Crystal	Case	Theory	Remark	Binding energy (positive if bound) relative to interstitial H 4.9 Å into the amorphous Al2O3 (Fermi level at the CBM of bixbyite In2O3) [eV]
an O vacancy with added H near the interface of amorphous Al2O3 on bixbyite In2O3(001)	0.0 Å into the amorphous Al2O3 from interface 2	HSE06	one site in one model; includes a wider rearrangement of the stack; a lower structure may be missing; the passivant doesn't stay bonded at the defect; its depth differs with its charge; not checked against measurements	0.51